Simulation summary

1. amorphous Si3N4 with 4.3 NH2 and 4.3 NH per nm², GeH4 adsorbed, 1.16 nm² cell: transition-state theory on optB88-vdW//r2SCAN+rVV10 (remark: not checked against measurements; one patch of a glass that a learned potential made; the slab has a lower form) Arrhenius activation energy of molecular desorption (250 °C) 0.29 eV, log10 of the rate constant of molecular desorption in s⁻¹ (150 °C) 11.1, log10 of the rate constant of molecular desorption in s⁻¹ (250 °C) 11.8, log10 of the rate constant of molecular desorption in s⁻¹ (350 °C) 12.2, log10 of the rate constant of molecular desorption in s⁻¹ (450 °C) 12.5